1. AlB₄NP₄ (R3m), at 20 GPa: EV93 density of states within about 0.2 eV of the Fermi level 0.201 states/eV per atom
2. AlB3N3As (Pm): LAK density of states within about 0.2 eV of the Fermi level 0.123 states/eV per atom
3. GaSb₂Se (R3m), +5.4% shear strain between [0001] and [11-20]: r2SCAN+D3(BJ) density of states within about 0.2 eV of the Fermi level 0.360 states/eV per atom, mean Fermi velocity 5.966 10⁵ m/s, energy relative to the unstrained cell 1.489 meV/atom, shear stress 0.416 GPa
4. NiPd2CuSn4 (C2/m), +1.2% uniaxial strain along [001]: DFT (PBEsol) density of states within about 0.2 eV of the Fermi level 0.465 states/eV per atom, energy relative to the unstrained cell 0.534 meV/atom, uniaxial stress, positive in tension 0.771 GPa